DFT results

Crystal  Space group  Functional  Result
CaBe2N2  I4/mcm  the study of doping limits (r2SCAN, against HSE06's band edges)  VBM-referenced Fermi energy at the hole-doping limit 0.62 eV; n-type doping limit below the conduction band minimum -0.37 eV
Ba$_2$SiTe$_4$  P2$_1$/m  the study of doping limits (r2SCAN+rVV10, against HSE06's band edges)  VBM-referenced Fermi energy at the hole-doping limit -0.21 eV
CsLuSe$_2$  P6$_3$/mmc  the study of doping limits (r2SCAN+rVV10, against HSE06's band edges)  VBM-referenced Fermi energy at the hole-doping limit -0.67 eV; n-type doping limit below the conduction band minimum -0.80 eV
Ca$_2$CuZn$_2$P$_3$  P6$_3$/mmc  the study of doping limits (r2SCAN+rVV10, against HSE06's band edges)  VBM-referenced Fermi energy at the hole-doping limit -0.65 eV; n-type doping limit below the conduction band minimum 0.42 eV
Ba3In2O5Cl2  I4/mmm  the study of doping limits (r2SCAN, against HSE06's band edges)  VBM-referenced Fermi energy at the hole-doping limit 0.58 eV; n-type doping limit below the conduction band minimum 0.09 eV
caesium auride (CsAu)  Fm-3m  the study of doping limits (r2SCAN, against HSE06's band edges)  VBM-referenced Fermi energy at the hole-doping limit 2.21 eV; n-type doping limit below the conduction band minimum -0.64 eV; minimum of the electron and hole doping limits -0.64 eV
CdSb2O6  P-31m  the study of doping limits (r2SCAN, against HSE06's band edges)  VBM-referenced Fermi energy at the hole-doping limit 1.71 eV; n-type doping limit below the conduction band minimum -1.11 eV
Cd$_2$SeS  Pmc2$_1$  the study of doping limits (r2SCAN+rVV10, against HSE06's band edges)  VBM-referenced Fermi energy at the hole-doping limit -0.10 eV; n-type doping limit below the conduction band minimum -0.84 eV